Calculated properties

formula & symmetry & system & theory & electric quadrupole interaction constant eQV_zz/h of O-17 [MHz] & net spin within the atom's Voronoi cell [electrons] \\
\hline
quartz (silicon(IV) oxide) & P3₂21 & Au dopant on a Si site, charge 0, spin 1/2, about C1 symmetry, nucleus: O with 2 Si at 1.61 to 1.62 Å, 6.05 Å from the atom with the most spin & r2SCAN on HSE06 geometries & -4.53 & 0.032 \\
monoclinic hafnium(IV) oxide & P2₁/c & vacancy–Si complex (v_Hf–Si_Hf), charge -3, spin 1/2, about C1 symmetry, nucleus: O with 3 Hf at 2.05 to 2.15 Å, 2.56 Å from the atom with the most spin & r2SCAN on HSE06 geometries & -1.14 & 0.086 \\